Crystal & Symmetry & Case & Theory & Remark & Result \\
\hline
one H2 molecule on free-standing monolayer 1H-WSe2 with two Se vacancies, one in each face and as close as they can be & - & - & rev-vdW-DF2 on r²SCAN+rVV10 geometries & r2SCAN+rVV10 missed its lab check on the few such cases measured; the gas bonds to the opening on its way, and may stay there; the molecule splits and forms again on the way; the molecule can also react with the sheet; partly strain, at r2SCAN+rVV10's lattice constant & energy relative to the free gas (at the transition state for passing through) 1.06 eV; barrier to pass through the sheet from its physisorption well 1.15 eV \\
Nb$_3$SnS$_6$ & P6$_3$/mcm, No. 193 & r²SCAN geometry & LAK & - & mean Fermi velocity 3.85 ×10⁵ m/s \\
clean Si(100)-p(2×2) with buckled dimers & - & surface Si atom (bonded to H and 3 Si; 0.3 Å below the adsorbate-free surface's top heavy atom) beside reacted CF3COOH (split into C2F3O2 (on Si) and H (on Si)), adsorbed at a surface density of 0.85 × 10¹⁴ per cm² & PBEsol ΔSCF on r²SCAN+rVV10 geometries & other products may be lower & core-level Si 2p3/2 binding energy (from the vacuum level of the adsorbate-free surface, calibrated to one measured line) 104.39 eV; core-level Si 2p3/2 binding-energy shift (relative to the substrate's own line) 0.05 eV \\
a-In–Ga–Zn–O with cation ratio In:Ga:Zn = 1:2:1 & - & Ga atom (bonded to 4 O at 1.82 to 1.87 Å) (the higher in coupling of 2 such), undefected host, quenched structure no. 4 & r²SCAN with semicore states & such values missed their lab check; a learned potential made the glass & quadrupole coupling C_Q of ⁷¹Ga 13.1 MHz \\
cubic GaAs & - & O-vacancy pair ($\mathrm{O_{As}}$–$\mathrm{V_{Ga}}$), charge -2, atom: O with 3 Ga at 2.00 Å, part of the defect & r²SCAN & - & Bader charge of O (ground state) -1.16 e \\
NH$_3$ on Al-terminated γ-TiAl(110) & - & - & r²SCAN+rVV10//rev-vdW-DF2 & the same calculation in rev-vdW-DF2 missed its lab check; the slab's lower magnetic state isn't used & adsorption energy (negative if bound) -0.99 eV \\
reaction Co(EtCp)* → Co* + (EtCp)* on Al/Co-terminated CoAl(110) & - & - & harmonic transition-state theory on RPBE//rev-vdW-DF2 & may include the slab's own magnetism; DFT didn't follow the whole path & log10 of the forward rate constant in s⁻¹ (200 °C) -5.9; log10 of the forward rate constant in s⁻¹ (300 °C) -2.7; log10 of the forward rate constant in s⁻¹ (400 °C) -0.5 \\
hydroxylated monoclinic ZrO2(001), with 7.5 bridging OH per nm² & - & reaction O-H* + HfCp(NMe2)3 → O-Hf(C5H5)(NMe2)2* + HNMe2 (first ligand exchange), computational cell spanning 1.07 nm^2 & RPBE//r²SCAN+rVV10 & r2SCAN+rVV10 missed its lab check on barriers; crowded by its periodic images & activation barrier (from the adsorbed state) -0.44 eV; transition-state energy (relative to the separated reactants) 1.74 eV; reverse barrier (from the adsorbed products) 0.91 eV \\
an isolated pair of neutral B and As atoms & - & lowest electronic state found, positive if the As end is positive & scalar-relativistic r²SCAN & - & dipole moment (1.4 Å apart) -0.66 D; dipole moment (1.5 Å apart) -0.69 D; dipole moment (1.6 Å apart) 0.23 D \\
SnS-structured monolayer SnSe & - & at +2% biaxial strain, in a form with the polar displacement turned along the zigzag axis, on the polar form's lattice & r²SCAN+rVV10 & not checked against measurements & energy relative to the polar form 102.37 meV per 4-atom cell \\
gaseous In(NMe3) & - & name: (trimethylamine)indium & ωB97M-V//ωB97X-D3(BJ) & not checked against measurements & vertical ionization energy 4.76 eV; adiabatic ionization energy 4.73 eV \\
β-Ga2O3 & C2/m & S on O's site, in its lowest form at each charge & HSE & not checked against measurements & relaxation volume (charge 0) 11.1 Å³; slope of the formation energy with tensile biaxial strain in the (001) plane (charge 0) -113 meV/%; slope of the formation energy with tensile strain under uniaxial stress along [100] (charge 0) -4 meV/% \\
Ni$_3$Ca$_2$Ge$_2$ & Pmma, No. 51 & relaxed using the r2SCAN functional, b the shortest axis and a the longest & HSE & - & product ρλ of resistivity and mean free path (constant mean free path, along a) 18.0 ×10⁻¹⁶ Ω m²; product ρλ of resistivity and mean free path (constant mean free path, along b) 12.9 ×10⁻¹⁶ Ω m²; product ρλ of resistivity and mean free path (constant mean free path, along c) 86.2 ×10⁻¹⁶ Ω m²; product ρλ of resistivity and mean free path (constant mean free path, from the conductivity's mean over directions) 20.7 ×10⁻¹⁶ Ω m² \\
Al$_3$Ni$_2$ & P$\bar{3}$m1, No. 164 & 0.2 at.% Al-rich & PBEsol + transition-state theory with r²SCAN vibrations & the same calculation in r2SCAN missed its lab check on diffusion in compounds; leaves out a mechanism that could be faster; a lower path may exist & Arrhenius activation energy at 300 °C of the net-transport (not tracer) diffusivity of Al (along c) 2.83 eV; log10 of the net-transport (not tracer) diffusivity of Al in cm²/s at 100 °C (along c) -42.8; log10 of the net-transport (not tracer) diffusivity of Al in cm²/s at 300 °C (along c) -29.4; log10 of the net-transport (not tracer) diffusivity of Al in cm²/s at 400 °C (along c) -25.7 \\
H-precovered 4H-SiC(0001) surface with bilayer steps, bare only where the reaction needs open sites & - & reaction NH3(g) → NH2* + H* (dissociative adsorption; NH2 goes to the Si atom and H to the C atom) at an atom of a step's edge and the lower terrace's nearest (bare C and bare Si), 2.62 nm² simulation cell & r²SCAN+rVV10 & - & zero-point correction to the adsorption energy before reaction 0.03 eV; zero-point correction to the reaction energy (from the separated reactants to the product) 0.10 eV \\
NiSi & Pnma, No. 62 & isolated 0.84 nm thick (001) slab, conduction along [010] at 300 K, slab of 12 atomic layers cleaved to leave Si 0.59 Å above the underlying Ni plane on each face, ordered array of 5.9 Cl adatoms per nm² on the upper face & r²SCAN & not checked against measurements & ballistic conductance per width 5.38 G₀/nm; ballistic conductance per cross-sectional area 0.499 ×10¹⁵ S/m²; ratio to the bulk's ballistic conductance per area 0.881; ratio to the bulk's conductivity (at the same constant relaxation time) 0.711 \\
gaseous YH(OEt)2 & - & name: diethoxohydridoyttrium & ωB97X-D3(BJ) & - & Hirshfeld charge on the Y atom 0.88 e; Hirshfeld charge on the lone H on the central Y -0.28 e; Hirshfeld charge on each ethoxo ligand -0.30 e \\
H on the O sublattice at the 180° domain boundary on (010) in polar orthorhombic HfO$_2$ (Pca2_1, No. 29) & - & tetragonal mode in phase across the wall, in-register polar layers, +1 charge state, defect position (0.25, 0.75, 0.25) in nonpolar parent cell units, O site of coordination number 3, one defect every 53 Å² of wall, non-crossing wall motion (O within its cation tetrahedron) & r²SCAN on r²SCAN+rVV10 geometries & not checked against measurements & barrier for the same area of wall without the defect 0.282 eV \\
Ir & Fm$\bar{3}$m, No. 225 & isolated 3.11 nm thick (111) slab, thickness of 14 atomic planes & PBEsol + non-self-consistent spin-orbit coupling on rescaled r²SCAN geometries & - & density of states at the Fermi level 1.01 states/(eV atom) \\
CHCHCCH(ads) on Ru(10$\bar{1}$5) & - & - & rev-vdW-DF2 & - & shortest bond from adsorbate C to surface Ru 2.03 Å; longest C-H bond length within the adsorbate 1.15 Å; longest C-C bond length within the adsorbate 1.44 Å \\
Al$_{0.25}$Ga$_{0.75}$N(0001)–Al$_2$O$_3$ interface structure & - & Al atom (bonded to 4 N at 1.89 to 1.91 Å; 6.0 Å into the Al0.25Ga0.75N from the interface at the Ga face (0001) of Al0.25Ga0.75N) in a stack & r²SCAN ΔSCF on HSE06 geometries & atoms' shifts narrowly missed their lab check; one small model of the interface; the glass has partly ordered; the frozen core made Al's shifts 12% off in test molecules & core-level Al 2p binding-energy shift (relative to the mean line inside the Al0.25Ga0.75N) -0.01 eV \\
dissociation of adsorbed CH$_3$N(CH$_2$)CH$_2$ into adsorbed CH$_3$N(CH)CH$_2$ and H on the Al/Ir-terminated IrAl(110) surface & - & - & harmonic transition-state theory on RPBE//rev-vdW-DF2 & - & log10 of the forward rate constant in s⁻¹ (200 °C) 2.3; log10 of the forward rate constant in s⁻¹ (300 °C) 4.1; log10 of the forward rate constant in s⁻¹ (400 °C) 5.5; log10 of the backward rate constant in s⁻¹ (300 °C, per site at unit coverages) -2.2 \\
dipolar dissociation (DD) channel e⁻ + Ta(GeH$_3$)Cl$_4$ → Cl⁻ + [Ta(GeH$_3$)Cl$_3$]⁺ + e⁻ (gas phase) & - & - & ωB97M-V//ωB97X-D3(BJ) & not checked against measurements & thermochemical threshold energy at 0 K 7.37 eV \\
InGaZnO4 & P2/m & W on In's site next to a vacancy of Ga, with its cations ordered, in its lowest form at each charge & HSEsol & the supercell may bias an open shell's anisotropy; not checked against measurements & slope of the formation energy with tensile biaxial strain in the (001) plane (charge +2, Fermi level at the valence band top) 99 meV/%; slope of the formation energy with tensile strain under uniaxial stress along [100] (charge +2, Fermi level at the valence band top) 25 meV/% \\